Simulation summary

Calculations on the reaction Al(C2H5)3(g) + 1/3 [CuCl]3(g) → Cu(s) + Al(C2H5)2Cl(g) + 1/2 C2H4(g) + 1/2 C2H6(g) with rev-vdW-DF2 (remark: this method missed its lab check, putting depositions too far uphill) yield an electronic energy of reaction of -1.38 eV, a ΔG_rxn (200 °C, each gas at 1 bar) of -1.74 eV, a ΔG_rxn (300 °C, each gas at 1 bar) of -1.81 eV and a ΔG_rxn (400 °C, each gas at 1 bar) of -1.89 eV.
Calculations on the reaction Rh(acac)3(g) + 15/16 Si2H6(g) → Rh(s) + 15/8 SiH3OC(CH3)(CHC(CH3)(O))(g) + 9/8 CHCOH(g) + 1.406 C2H4(g) + 9/16 CO2(g) (acac: acetylacetonate) with rev-vdW-DF2 (remark: this method missed its lab check, putting depositions too far uphill) yield an electronic energy of reaction of 3.44 eV, a ΔG_rxn (200 °C, each gas at 1 bar) of 0.66 eV, a ΔG_rxn (300 °C, each gas at 1 bar) of 0.12 eV and a ΔG_rxn (400 °C, each gas at 1 bar) of -0.40 eV.
Calculations on a C atom (bonded to 2 H, N and C; one of 4 alike) of intact adsorbed SiH2(NEt2)2 on bare Ir(111) slab (coverage 0.63 per nm²) with r2SCAN ΔSCF on r2SCAN+rVV10 geometries (remark: its lab check passed, but had no case like this; at best metastable, as a reacted form is lower) yield a C 1s binding energy (referenced to the Fermi level, calibrated to one measured line) of 284.91 eV.
With HISS, we obtain for a pair made of an arsenic vacancy and tin incorporated on the gallium sublattice in zinc-blende gallium arsenide in F-43m, no. 216 (net spin 0 μB at charge 0 and 1 μB at charge -1) (remark: the same atoms are lower as another defect; such values missed their lab check) an emission linewidth at 0 K for hole capture by the -1 charge state of 0.13 eV.
Calculations on randomly distributed substitutional Pd on Mo sites in molybdenum in Im-3m, no. 229 (3.0 per 100 lattice sites, atoms at rest, averaged over directions) with PBEsol + Kubo-Greenwood yield a residual resistivity ρ_0 of 20.8 uOhm cm and a residual resistivity per unit defect concentration of 6.9 μΩ cm per % of sites.
With rev-vdW-DF2//r2SCAN+rVV10, we obtain for the etch step Cl(g) → Cl (on the site's own Ge), with none of the surface's bonds parted, though Ge-Ge is stretched to 3.0 Å (the first reaction of Cl• near the Ge-Si dimer bond of (*Ge)2(*SiCl)GeCl) on Cl-terminated Si0.5Ge0.5(100)-(2×1) surface with one Cl per dimer atom (at a site where one Ge atom starts bonded to Cl at 2.16, Ge at 2.44, Ge at 2.45, Si at 2.47 Å, 1.22 nm² cell) (remark: r2SCAN+rVV10 missed its lab check on barriers; another bond may react more easily; its electronic state is in doubt; one random arrangement of the alloy; semilocal DFT tends to lower or remove radicals' barriers; the etchant has already bound at the start; the saddle may be that of another motion; without the halogen atom's spin-orbit coupling) an E_TS relative to the separated reactants of -1.52 eV.
With harmonic transition-state theory on RPBE//rev-vdW-DF2, we obtain for the reaction Ni(Me-amd)2* → Ni(Me-amd)* + Me-amd* on Ni/Si-terminated NiSi(111) precovered with 2.6 H per nm² (1.54 nm² cell, Me-amd: N,N'-dimethylacetamidinate) (remark: the saddle has no imaginary mode on a rigid slab; may be too fast, as any rise to the separated fragments isn't counted) a base-10 logarithm of the forward reaction rate constant in s⁻¹ at 200 °C of 9.5, a base-10 logarithm of the forward reaction rate constant in s⁻¹ at 300 °C of 10.1, a base-10 logarithm of the forward reaction rate constant in s⁻¹ at 400 °C of 10.5 and a log10 of the unblocked reaction probability per gas-surface encounter at 300 °C (no blocking by the layer) of 0.0.
With r²SCAN, we obtain for an extra N atom in amorphous Ta50Si20N30 (in one cell, at the highest saddle of the easiest endless path, with nearby atoms Si 1.70, Si 1.78, Ta 2.11, Ta 2.19 Å away, without zero-point energy) (remark: not checked against measurements; exchange with the host's own atoms wasn't searched, and may be easier; for H in metallic glasses such barriers are mostly above the measured ones; a learned potential made the glass) an energy barrier to permeation per permeating atom measured from gas-phase N2 of 0.88 eV.
Calculations on BP (F-43m) with Cd on 3.12% of the B sites (1.3×10²¹ cm⁻³) (periodic array of neutral dopants, at the undoped r2SCAN lattice, no spin-orbit coupling) with LAK on r2SCAN geometries (remark: not checked against measurements; its carriers are neither clearly free nor bound; the valence band edge is ill-defined) yield a calculated center of gravity of the in-gap impurity band relative to the valence-band maximum of 0.22 eV, a calculated lower edge of the in-gap impurity band relative to the VBM of 0.02 eV, a calculated in-gap impurity band maximum above the valence band edge of 0.54 eV, a proportion of in-gap impurity band states occupied by electrons of 76 %, a Cd contribution to the impurity band in the band gap of 15 % and a fraction of the in-gap impurity band localized on the nearest neighbors of Cd of 31 %.
With r²SCAN, we obtain for a pair made of indium incorporated on the tin sublattice and indium incorporated on the tin sublattice in α-tin monoxide (charge 0, atom: In with 4 O at 2.30 to 2.32 Å, part of the defect) a ground-state partial charge on indium from Bader analysis of 1.02 e.
With r²SCAN, we obtain for the recoil ejection of HCl from the surface of HCl-modified α-quartz SiO2(0001) (initially bare, siloxane-bridged, 7.0 HCl/nm²) (kick along the outward normal to the group HCl as a whole, which has no covalent bonds to the surface and whose Cl is outermost, 1.44 nm² cell at 0 K) (remark: on a coarse k-mesh that may miss the band edges) a calculated band-gap energy of the slab before the impulse is applied of 6.53 eV.
Calculations on a Br atom (no bond to the surface; accepting 3 H bonds from O) of reacted HBr (split into Br (with no bond to the surface) and H (on O)) on (111)-oriented silicon with its outermost atoms capped 1:1 by OH (coverage 0.87 per nm²) with r2SCAN ΔSCF on r2SCAN+rVV10 geometries (remark: its lab check passed, but had no case like this; an idealized termination; other products may be lower) yield an E_B(Br 3d5/2) (adsorbate-free surface E_vac = 0, calibrated to one experimental line) of 72.89 eV.